crystal; space group; system; theory; remark; result
cubic MgO; Fm-3m, no. 225; Co(Mg) center, lowest-energy configuration for each charge state; HSEsol; "the spin is unsure; not checked against measurements"; one third of the trace of the isotropic elastic dipole tensor, Tr(P)/3, in the +1 charge state with the Fermi energy at the valence-band edge (positive if the defect expands the lattice) -4.3 eV
NiSi2; Fm-3m; Al on Si's site; RPBE; not checked against measurements; elastic dipole P, with Pij = P δij (positive for expansion of the host) 0.4 eV
diamond cubic Si; Fd-3m, no. 227; Cu(i) center, lowest-energy configuration for each charge state; r²SCAN; -; isotropic elastic dipole in charge state 0 (positive for lattice expansion) 2.5 eV
rock salt TaC; Fm-3m, no. 225; O(C) center; RPBE; not checked against measurements; elastic dipole P, with Pij = P δij (positive for expansion of the host) 3.8 eV
fcc Rh; -; P(Rh) center; PBEsol; this method missed its lab check; elastic dipole P, with Pij = P δij (positive for expansion of the host) -3.2 eV
cubic Mo; Im-3m, no. 229; Re(Mo) center; PBEsol; this method missed its lab check; elastic dipole P, with Pij = P δij (positive for expansion of the host) -1.4 eV
body-centered cubic Nb; -; Ti(Nb) center; r²SCAN; the same calculation in PBEsol missed its lab check; elastic dipole P, with Pij = P δij (positive for expansion of the host) -1.1 eV
cubic Au; Fm-3m, no. 225; Ga(Au) center; r²SCAN; the same calculation in PBEsol missed its lab check; elastic dipole P, with Pij = P δij (positive for expansion of the host) -1.5 eV
B2 RuAl; -; Cu(Al) center; PBEsol; not checked against measurements; elastic dipole P, with Pij = P δij (positive for expansion of the host) -2.1 eV
B2 NiAl; -; Ir(Ni) center; r²SCAN; not checked against measurements; elastic dipole P, with Pij = P δij (positive for expansion of the host) 4.9 eV
BN; F-43m; Fe on B's site, in its lowest form at each charge; r²SCAN; not checked against measurements; one third of the trace of the isotropic elastic dipole tensor, Tr(P)/3, in the -1 charge state with the Fermi energy at the valence-band edge (positive if the defect expands the lattice) 25.9 eV
rock-salt TiC; Fm-3m; Cl on C's site; RPBE; not checked against measurements; elastic dipole P, with Pij = P δij (positive for expansion of the host) 16.5 eV
zinc blende SiGe; -; Zn(i) center, ordered alloy, at the energy minimum of the migration path; HSE06; not checked against measurements; isotropic elastic dipole in charge state 0 (positive for lattice expansion) 7.4 eV
ZB GaAs; -; O(i) center, lowest-energy configuration for each charge state; HSE06; -; one third of the trace of the isotropic elastic dipole tensor, Tr(P)/3, in the -2 charge state with the Fermi energy at the valence-band edge (positive if the defect expands the lattice) 3.5 eV
fcc Ir; Fm-3m; Be on Ir's site; PBEsol; this method missed its lab check; elastic dipole P, with Pij = P δij (positive for expansion of the host) -8.8 eV
cubic Cu; Fm-3m, no. 225; In(Cu) center; PBEsol; this method missed its lab check; elastic dipole P, with Pij = P δij (positive for expansion of the host) 9.9 eV
rock salt ZrN; Fm-3m, no. 225; Mg(Zr) center; PBEsol; not checked against measurements; elastic dipole P, with Pij = P δij (positive for expansion of the host) -4.0 eV
face-centered cubic Pt; -; Ag(Pt) center; RPBE; the same calculation in PBEsol missed its lab check; elastic dipole P, with Pij = P δij (positive for expansion of the host) 2.3 eV
α-Ta; -; Au(Ta) center; PBEsol; this method missed its lab check; elastic dipole P, with Pij = P δij (positive for expansion of the host) -2.1 eV
zinc blende SiC; -; Cl(C) center, lowest-energy configuration for each charge state; r²SCAN; not checked against measurements; one third of the trace of the isotropic elastic dipole tensor, Tr(P)/3, in the +3 charge state with the Fermi energy at the valence-band edge (positive if the defect expands the lattice) 15.5 eV
diamond-cubic Ge; Fd-3m; B on Ge's site, in its lowest form at each charge; r²SCAN; -; one third of the trace of the isotropic elastic dipole tensor, Tr(P)/3, in the -1 charge state with the Fermi energy at the valence-band edge (positive if the defect expands the lattice) -10.1 eV
cubic W; Im-3m, no. 229; Al(W) center; PBEsol; this method missed its lab check; elastic dipole P, with Pij = P δij (positive for expansion of the host) -2.8 eV
α-Al; -; substitutional vanadium; PBEsol; this method missed its lab check; elastic dipole P, with Pij = P δij (positive for expansion of the host) -3.2 eV
fcc Ni; -; Pd(Ni) center; PBEsol; the same calculation in RPBE missed its lab check; elastic dipole P, with Pij = P δij (positive for expansion of the host) 7.0 eV
diamond (C); -; Ru(C) center, lowest-energy configuration for each charge state; HSE06; -; isotropic elastic dipole in charge state 0 (positive for lattice expansion) 35.2 eV
cubic Ag; Fm-3m, no. 225; Li(Ag) center; PBEsol; this method missed its lab check; elastic dipole P, with Pij = P δij (positive for expansion of the host) -1.6 eV
zinc blende AlAs; -; Cu(i) center, at the global minimum of its migration energy profile; r²SCAN; not checked against measurements; one third of the trace of the isotropic elastic dipole tensor, Tr(P)/3, in the +1 charge state with the Fermi energy at the valence-band edge (positive if the defect expands the lattice) 2.7 eV
cubic CaF2; -; Na(i) center, at the global minimum of its migration energy profile; PBEsol; not checked against measurements; one third of the trace of the isotropic elastic dipole tensor, Tr(P)/3, in the +1 charge state with the Fermi energy at the valence-band edge (positive if the defect expands the lattice) 5.1 eV
L12 Al3Sc; Pm-3m, no. 221; Ga(Sc) center; PBEsol; not checked against measurements; elastic dipole P, with Pij = P δij (positive for expansion of the host) 1.3 eV
zinc-blende ZnS; F-43m; Al on Zn's site, in its lowest form at each charge; r²SCAN; not checked against measurements; one third of the trace of the isotropic elastic dipole tensor, Tr(P)/3, in the +1 charge state with the Fermi energy at the valence-band edge (positive if the defect expands the lattice) 1.5 eV